Calculated properties

Crystal & Symmetry & System & Theory & Remark & Result \\
\hline
gaseous IrCp(thf) & - & name: (cyclopentadienyl)(tetrahydrofuran)iridium & G0W0@ωB97X-D3(BJ)//ωB97X-D3(BJ) & not checked against measurements; a ground state's spin is unsure & binding energy of occupied level 13 (counted from the highest, with levels of like energy grouped) 12.8 eV; binding energy of occupied level 14 (counted from the highest, with levels of like energy grouped) 13.0 eV; binding energy of occupied level 15 (counted from the highest, with levels of like energy grouped) 13.2 eV; binding energy of occupied level 16 (counted from the highest, with levels of like energy grouped) 13.3 eV; binding energy of occupied level 17 (counted from the highest, with levels of like energy grouped) 13.9 eV; binding energy of occupied level 18 (counted from the highest, with levels of like energy grouped) 14.9 eV \\
the reaction MoO2I2* → MoOI2* + O* on Mo(110) precovered with 10.7 CO per nm² & - & 1.12 nm² cell & r2SCAN+rVV10//rev-vdW-DF2 & the same calculation in rev-vdW-DF2 missed its lab check on clean surfaces' barriers; the layer rearranges into a higher form than its reference, and a lower one may exist; the saddle has no imaginary mode on a rigid slab & activation barrier from the adsorbed reactant 0.76 eV \\
amorphous Ga-Zn oxide (Ga:Zn = 2:1) & - & Ga atom (with a share of the trapped electrons; neighbours O at 1.86, 1.87 and 1.92 Å; nearest metal Ga at 2.43 Å; 2.77 Å from the defect) at an O vacancy (charge 0; the missing O was bonded to 3 Ga; nearest metals Ga at 1.4 Å, Ga at 2.2 Å, Ga at 2.8 Å, Zn at 3.3 Å and Ga at 3.3 Å) & r²SCAN & a learned potential made the glass & gain of s electrons in the atom's sphere (relative to the same atom without the defect) 0.10 \\
the reaction Rh(Me-amd)(CO)2* + H* → Rh(CO)2* + HMe-amd* on Rh(111) precovered with 10.2 H per nm² & - & 1.57 nm² cell, HMe-amd: N,N'-dimethylacetamidine, Me-amd: N,N'-dimethylacetamidinate & rev-vdW-DF2 & the barrier may be far too high, as the path may not begin at the reactant's lowest pose; DFT didn't follow the whole path & Rh-N distance in the transition state (breaking bond) 3.54 Å; N-H distance in the transition state (forming bond) 1.63 Å; magnitude of the transition state's imaginary frequency (rigid slab) 400 cm-1; net Bader charge on the adsorbate in the transition state -0.23 e; zero-point correction to the forward barrier -0.01 eV \\
surface reaction AlBr$_2$Cl* → AlBrCl* + Br* on aluminum-terminated D023-ZrAl$_3$(110) & - & - & rev-vdW-DF2 & this method puts whole depositions too far uphill & reaction energy (each species adsorbed separately) -0.09 eV \\
aqueous [VOF$_3$(OH)]²⁻ ion & - & distorted trigonal bipyramidal, doublet & B3LYP-D4/C-PCM with no outer waters & - & highest harmonic wavenumber 3788 cm-1 \\
Si3Ge (P-4m2) with N on 0.521% of the Si sites (1.9×10²⁰ cm⁻³) & - & ordered alloy, periodic array of neutral dopants, site beside 4 Si, at the undoped r2SCAN lattice, site symmetry m, no spin-orbit coupling & r²SCAN & not checked against measurements & calculated change in the band gap on doping (between the host-like band edges) 0.009 eV \\
w-aluminum nitride & - & gallium–sulfur complex (Ga$_{\mathrm{Al}}$–S$_{\mathrm{N}}$), global-minimum configuration found for each charge state & r²SCAN & not checked against measurements & lowest principal value of the elastic dipole (positive if it expands the crystal) (charge 0) 19.9 eV; middle principal value of the elastic dipole (positive if it expands the crystal) (charge 0) 20.8 eV; highest principal value of the elastic dipole (positive if it expands the crystal) (charge 0) 24.1 eV \\
unpassivated tetragonal W$_2$N(001) slab with the β-Mo$_2$N structure & - & ordered monolayer of the thiol C10H5F17S (R-SH → RS* + ½ H2, R = 1H,1H,2H,2H-perfluorodecyl) & BEEF-vdW on rev-vdW-DF2 geometries & this kind of calculation missed its lab check & packing density with the lowest energy per molecule (out of 2.18, 2.73 and 3.64) 2.73 molecules/nm² \\
superlattice of alternating (100) layers of anatase TiO$_2$ and HfO$_2$ & - & 3+1 cation planes per period, unconstrained cell, P21/m, ideal anatase parent axes & LDA & the same calculation in r2SCAN+rVV10 missed its lab check & soft-mode frequency along a 116 cm-1; soft-mode frequency along b 38 cm-1; soft-mode frequency along c 300 cm-1; soft-mode share of the ionic permittivity along a 0.54; soft-mode share of the ionic permittivity along b 0.15; soft-mode share of the ionic permittivity along c 0.54 \\
amorphous InGaZnO_x (In/Ga/Zn molar ratio 3/2/1) & - & Ga atom (bonded to 5 O; to 6 O without the defect; 2.82 Å from the defect) at an O vacancy with one H 2.3 Å away (charge -1; as H on metal; the missing O was bonded to 2 In and 2 Ga; the metals nearest to the vacant site are In at 1.8 Å, Ga at 2.2 Å, In at 2.4 Å, Ga at 2.4 Å and In at 2.8 Å) & HSE06 on r2SCAN geometries & such values missed their lab check; a learned potential made the glass; metals trap two of the electrons, and in HSE06 such forms are almost never as stable as charge +1 & quadrupole coupling C_Q of ⁷¹Ga 27.1 MHz \\
one Si atom replacing C in the vicinity of the SiO$_2$/4H-SiC(1-100) interface & - & 0.2 Å from interface 2 in a-SiO$_2$, coordinated by 1 O and 3 Si & HISS & one site in one model; its depth differs with its charge; the same calculation in HSE06 missed its lab check & effective correlation energy U (charge +1) 0.44 eV; effective correlation energy U (charge 0) 3.31 eV \\
(0001) surface of α-Al$_2$O$_3$, hydroxylated with 15.3 bridging OH per nm² & - & reaction O-H* + Ti(C5Me5)(OMe)3 → O-Ti(C5Me5)(OMe)2* + MeOH (first ligand exchange), simulation box cross-sectional area: 1.37 nm2 & r2SCAN+rVV10 & - & zero-point correction to the activation barrier (from the adsorbed state) -0.08 eV; zero-point correction to the transition-state energy (relative to the separated reactants) -0.07 eV; zero-point correction to the adsorption energy before reaction 0.01 eV \\
antipolar Pbca-HfO$_2$ with 6.25% of the host cations replaced by magnesium and 3.12% of the oxygen sites left vacant to compensate & - & film constrained in plane to the (111) net of the polar phase, biaxially strained by +2%, own lowest-energy orientation, alloy modeled by one Hf$_{30}$Mg$_2$O$_{62}$ SQS & LDA & not checked against measurements & energy relative to the polar Pca21 film 4.6 meV per formula unit \\
2×1 Si(001) surface (clean except at the reaction site) & - & band of the Si-Cl stretch of Cl bonded to Si (one mode per cell) at the reacting site before the step Cl* + H* → HCl(g) (at the two atoms of one dimer (Si-Cl and C-H)), computational cell 2.4 nm² in area & r2SCAN+rVV10 & not checked against measurements & infrared intensity (per cell, field normal to the surface) 33 km/mol \\
one fluorine atom introduced into the amorphous Ta$_{75}$Si$_{25}$ structure & - & one structural model, energetically preferred site, distances to Ta: 2.18, 2.18, 2.23, 2.25 Å & r²SCAN & a learned potential made the glass & vibrational frequency of F in the fixed host (lowest of three modes) 309 cm⁻¹; vibrational frequency of F in the fixed host (middle of three modes) 346 cm⁻¹; vibrational frequency of F in the fixed host (highest of three modes) 386 cm⁻¹ \\
cubic Y2O3 & Ia-3 & F on O's site next to a vacancy of O, in the lowest form on its migration path & HSE06 & the pair may not be bound; a rival form or path lies close; not checked against measurements & relaxation volume (charge +3, Fermi level at the valence band top) 5.3 Å³; relaxation volume (charge +3, Fermi level at the conduction band bottom) 19.2 Å³ \\
hexagonal cadmium selenide & No. 186 & Cu substituting for Cd at the I2 intrinsic stacking fault on (0001), charge state -1 & PBEsol on rescaled r2SCAN geometries (VASP) & not checked against measurements; uncertain by about 0.01 eV from the potential step across the fault & segregation energy (on the site nearest the fault plane, negative if bound, from the side of the polar fault on which the guest's energy is lower) 0.003 eV; segregation energy (on the lowest site near the fault, negative if bound, from the side of the polar fault on which the guest's energy is lower) -0.001 eV \\
m-zirconia & - & aluminum–strontium complex (Al$_{\mathrm{Zr}}$–Sr$_{\mathrm{Zr}}$), charge -3, atom: Al with 6 O at 1.81 to 2.17 Å, part of the defect & PBEsol ΔSCF on r2SCAN geometries & such values missed their lab check, which had only other elements & core-level Al 2p binding-energy shift (relative to Al on Zr's site at charge -1) -0.61 eV \\
Si-N bond breaking by H2O (aqueous, Si3N4 cluster model SiF$_3$-N(SiH$_3$)$_2$) & - & no further explicit solvent waters, etchant at 1 M, associative pathway & ωB97M-V/SMD//B3LYP-D4 & this method missed its lab check; the change with temperature is unreliable; ωB97M-V's Si-N barriers are far below those from measured etch rates & Gibbs energy barrier at 80 °C (largest rise from the reactants or any minimum reached first) 119.7 kJ/mol; log10 of the Eyring rate per bond in s⁻¹ (80 °C, in pure water) -4.8; Gibbs energy barrier at 160 °C (largest rise from the reactants or any minimum reached first) 128.0 kJ/mol; log10 of the Eyring rate per bond in s⁻¹ (160 °C, in pure water) -2.5 \\
MoO$_2$Cl$_2$/Cl-covered GaN(0001), 3 Cl per 4 top Ga & - & molecularly adsorbed at 0.95 per nm² & r2SCAN+rVV10 & distant slab atoms move, so it may depend on the cell's size; the slab has an unscreened polarization field & shortest bond from adsorbate Mo to surface Cl 2.57 Å; shortest bond from adsorbate O to surface Ga 1.90 Å; largest change in Mo-O bond length on adsorption 0.120 Å; largest change in Mo-Cl bond length on adsorption 0.052 Å \\
cubic scandium trialuminide & No. 221 & L1_2 structure, at 4 GPa hydrostatic pressure, shear on (111) along [11-2], other stresses relaxed, stress and strain measured from the pressurized state & r²SCAN & - & stiffness of the softest long-wavelength acoustic wave (at 17.5% shear strain) 10.4 GPa \\
HfO$_2$/SiO$_2$ dielectric stack on the (001) surface of Si$_{0.75}$Ge$_{0.25}$ constrained in plane to the Si lattice constant & - & O atom (bonded to 2 Si at 1.61 to 1.64 Å with an angle of 132°; 4.2 Å from the defect's centre; 0.8 Å into the amorphous SiO2 from the Si0.75Ge0.25/SiO2 interface at the channel's upper face) at a Si vacancy with added 2 H (charge -1; spin moment 1 μB; 2.5 Å into the Si0.75Ge0.25 from the Si0.75Ge0.25/SiO2 interface at the channel's upper face) in a stack & PBEsol ΔSCF on HSE06 geometries & atoms' shifts narrowly missed their lab check; one small model of the interface; the alloy is an ordered stand-in; the mean of any spin-split line & core-level O 1s binding-energy shift (relative to the mean line inside the amorphous SiO2 on the channel's upper face without the defect) -0.70 eV \\
aqueous Ga-N scission with HF$_2$⁻ as the etching species (Ga(OH)F(H$_2$O)-NHGa(OH)$_2$(H$_2$O) cluster for GaN) & - & with 3 extra explicit water molecules and 1 M etchant, route where the new group first attaches to the metal & r2SCAN-D4/SMD//B3LYP-D4 & this method missed its lab check; the metal has fewer neighbors than in many solids, so may react far more easily than its film; the metal may hold too few waters; ωB97M-V's barriers on metals are below measured ones; forms with a further bridge, which can be much lower, were left out & Gibbs energy barrier at 25 °C (largest rise from the reactants or any minimum reached first) 65.6 kJ/mol; log10 of the Eyring rate per bond in s⁻¹ (25 °C, 1 mol/L of etchant) 1.3 \\